## Ba2Ag3Se2S2 (space group I4/mmm), (100) surface, 9.5 Å film
BEEF-vdW results
workfunction: 5.12 eV

## Mg2YIn3(100) (space group Cmmm), t_film = 6.8 Å
DFT-r2SCAN results
workfunction: 3.68 eV

## LaPt2Ga(11-20) (space group P63/mmc), t_film = 10.9 Å
HISS results
workfunction: 3.70 eV

## Ba2AgSi, (11-20) film, about 9 Å thick (on the ordered crystal's own axes)
HSE03 results
workfunction: 2.47 eV

## Ru4CoAl5(110) (space group P4/mmm), t_film = 4.2 Å
DFT-r2SCAN results
workfunction: 4.70 eV

## ordered W0.5Mo0.5, slab model of the (100) surface, approximately 8 Å thick, with Ru on the outermost Mo sites
rev-vdW-DF2 results
workfunction: 4.37 eV

## BaIn2Ga(010) (space group Amm2), t_film = 10.1 Å
HSEsol results
workfunction: 3.55 eV

## Pt4Cu5 (space group I4/mmm), (001) surface, 3.8 Å film
DFT-r2SCAN results
workfunction: 5.22 eV

## ordered CoGa0.5Al0.5, slab model of the (110) surface, approximately 8 Å thick, with Hf on the outermost Al sites
optB86b-vdW results
workfunction: 4.46 eV

## Cu3Ge(100) (space group I4/mmm), t_film = 14.7 Å
r2SCAN+SOC results
workfunction: 4.69 eV
lab value: Cu3Ge (ε1, orthorhombic, Pmmn): work function 4.47 eV (film, epitaxial on c-plane sapphire, average, calibrated against HOPG, KPFM)

## CaTaGe(101) (space group P4/nmm), t_film = 10.8 Å
r2SCAN+SOC results
workfunction: 2.39 eV

## Ti4Nb2Mo, (001) film, about 12 Å thick ({11-20} on the underlying hexagonal axes)
DFT-HSE06 results
workfunction: 3.88 eV

## ordered Zr0.75Ti0.25As(11-20) (space group P3m1), t_film = 7.5 Å
DFT-PBEsol results
workfunction: 4.15 eV

## Y2Ni2Se(11-20) (space group R-3m), t_film = 7.8 Å
r2SCAN+rVV10 results
workfunction: 3.55 eV

## SrAu3Si2(100) (space group C2/m), t_film = 21.9 Å
DFT-r2SCAN results
workfunction: 3.67 eV

## CaPb(110) (space group P4/mmm), t_film = 5.0 Å
SOGGA results
workfunction: 2.70 eV

## BaIrGe(100) (space group P4/nmm), t_film = 10.5 Å
HISS+SOC results
workfunction: 2.57 eV

## HfIn2, slab model of the (001) surface, approximately 13 Å thick, with Al on the outermost In sites
N12 results
workfunction: 3.80 eV

## CaNiSb2 (space group P4/nmm), (100) surface, 4.3 Å film
mBEEF results
workfunction: 4.66 eV

## Sr8Ca (space group I4/mmm), (001) surface, 11.8 Å film
DFT-PBEsol results
workfunction: 2.54 eV

## TiRh3 (space group Pm-3m), (111) surface, 8.8 Å film
optB88-vdW results
workfunction: 4.65 eV

## CuMoO4-III(100), t_film = 9.3 Å
DFT-PBEsol results
remark: not the ground state
workfunction: 4.79 eV

## Pd5Se(100) (space group C2/m), t_film = 11.5 Å
OFR2 results
workfunction: 4.64 eV

## SrSc4Ni5 (space group P4/mmm), (110) surface, 4.5 Å film
r2SCAN+rVV10 results
workfunction: 2.94 eV